DFT results

- Li₃H₃ICl₂Br₃ [Cm, #8]: DFT-r2SCAN (remark: doubtful) directionally averaged hole effective mass (harmonic mean) 0.972 m_0
- sodium lithium sulfide NaLiS [F4̄3m, #216]: DFT-r2SCAN (remark: doubtful) directionally averaged hole effective mass (harmonic mean) 0.965 m_0
- ScSb3Se4S2 [Pm]: rVV10 directionally averaged hole effective mass (harmonic mean) 0.253 m_0, G_VRH 19.69 GPa, Hill-averaged Young's modulus 49.38 GPa, maximum phonon frequency at Γ (simulation cell) 260.2 cm^-1, VRH Poisson's ratio 0.254
- I₃BrCl₄ [Pm, #6]: HSE06+D3(BJ) directionally averaged hole effective mass (harmonic mean) 1.739 m_0, G_VRH 4.23 GPa, Hill-averaged Young's modulus 10.94 GPa, maximum phonon frequency at Γ (simulation cell) 384.5 cm^-1, energy of mixing ΔE_mix (reference states: ICl and BrCl, both in space group Cm) 13.46 meV per atom, VRH Poisson's ratio 0.292